DFT results

beta-carborundum, Si-site Cu, 3C polytype, charge -1, spin 1, about C3v symmetry, nucleus: Si with 4 C at 1.82 to 1.90 Å, 3.03 Å from the atom with the most spin, mean of 3 alike; PBEsol on HSE06 geometries; net spin on the atom (in its Voronoi cell): 0.010 electrons
m-hafnium(IV) oxide, Hf-site In next to Hf-site La, charge -1, spin 1/2, about C1 symmetry, nucleus: Hf with 7 O at 2.05 to 2.21 Å, 2.18 Å from the atom with the most spin; PBEsol on HSE06 geometries (remark: this charge is never the stable one); net spin on the atom (in its Voronoi cell): -0.005 electrons
ordered Hf0.5Zr0.5O2 (space group Pc, No. 7), Hf-site Al next to Zr-site Y, polar orthorhombic phase, Hf and Zr in alternate (001) planes, charge -1, spin 1/2, about C1 symmetry, nucleus: Hf with 7 O at 2.03 to 2.28 Å, 4.63 Å from the atom with the most spin; DD-PBE0 on HSE06 geometries (remark: this charge is never the stable one); net spin on the atom (in its Voronoi cell): 0.001 electrons
elemental silicon-I, substitutional Ga impurity next to a Ni interstitial defect, charge 0, spin 1/2, about Cs symmetry, nucleus: Si with 4 Si at 2.36 Å, 5.88 Å from the atom with the most spin, mean of 2 alike; PBEsol on HSE06 geometries; net spin on the atom (in its Voronoi cell): 0.018 electrons
monoclinic ZrO2 (space group P21/c), Ge on Zr's site next to Sc on Zr's site, charge 0, spin 1/2, about C1 symmetry, nucleus: Sc with 6 O at 2.05 to 2.28 Å, part of the defect, 2.85 Å from the atom with the most spin; HSE06 hybrid DFT (remark: a lower, rearranged state exists); net spin on the atom (in its Voronoi cell): 0.003 electrons; net p spin on the atom (in its PAW sphere): 0.001 electrons